First-principles data

r2SCAN+U+rVV10 gives Rb$_{2}$MnI$_{5}$ (I4mm) an abs(m$_{spin}$) on Mn (SOC) of 4.28 μ_B and a total spin moment (SOC included) of 4.05 μB per formula unit.

r2SCAN gives Fe$_{6}$NiIr (P4/mmm) an abs(m$_{spin}$) on Ni (SOC) of 1.08 μ_B, an abs(m$_{spin}$) on Ir (SOC) of 0.78 μ_B and a total spin moment (SOC included) of 18.70 μB per formula unit.

r2SCAN+U predicts that HfVO$_{4}$ (C2/m) has an abs(m$_{spin}$) on V (SOC) of 0.74 μ_B and a total spin moment (SOC included) of 1.00 μB per formula unit.

r2SCAN+rVV10 gives KLiPaS3 (P21/m) an abs(m$_{spin}$) on Pa (SOC) of 0.80 μ_B.

r2SCAN+rVV10 gives NpCl$_{5}$ (I4/m) an abs(m$_{spin}$) on Np (SOC) of 1.94 μ_B.

r2SCAN gives Hf5Fe4Ni (P4/mmm) an abs(m$_{spin}$) on Ni (SOC) of 0.26 μ_B.

r2SCAN+rVV10 predicts that La8Bi5Sb (I-4) has an abs(m$_{spin}$) on La (SOC) of 0.25 μ_B and a total spin moment (SOC included) of 4.74 μB per formula unit.

r2SCAN predicts that CuAmS$_{2}$ (P2$_{1}$/c) has an abs(m$_{spin}$) on Am (SOC) of 5.75 μ_B and a total spin moment (SOC included) of 5.85 μB per formula unit.

r2SCAN+U+rVV10 predicts that CsTlCo2Br8 (P-1) has an abs(m$_{spin}$) on Co (SOC) of 2.77 μ_B and an abs(m$_{spin}$) on Br (SOC) of 0.15 μ_B.

r2SCAN+rVV10 predicts that CaMnSb$_{2}$ (P4/nmm) has an abs(m$_{spin}$) on Mn (SOC) of 4.08 μ_B.

r2SCAN gives Ca3Th2PuN6 (C2/m) an abs(m$_{spin}$) on Pu (SOC) of 3.44 μ_B.

r2SCAN gives NpCuAs$_{2}$ (P4/nmm) an abs(m$_{spin}$) on Np (SOC) of 3.44 μ_B.

r2SCAN gives Ta$_{2}$NbMn$_{9}$ (P1) an abs(m$_{spin}$) on Nb (SOC) of 0.43 μ_B and a total spin moment (SOC included) of 4.23 μB per formula unit.

r2SCAN gives Cr$_{5}$Te$_{4}$Se$_{4}$ (C2/m) an abs(m$_{spin}$) on Te (SOC) of 0.22 μ_B, an abs(m$_{spin}$) on Se (SOC) of 0.17 μ_B and a total spin moment (SOC included) of 14.41 μB per formula unit.

r2SCAN+U gives CuMnTeO$_{6}$ (P4$_{2}$nm) an abs(m$_{spin}$) on Cu (SOC) of 0.85 μ_B, an abs(m$_{spin}$) on Mn (SOC) of 2.99 μ_B and a total spin moment (SOC included) of 2.00 μB per formula unit.

r2SCAN predicts that Nb$_{14}$FeIr (P4/mmm) has an abs(m$_{spin}$) on Fe (SOC) of 2.31 μ_B and a total spin moment (SOC included) of 0.77 μB per formula unit.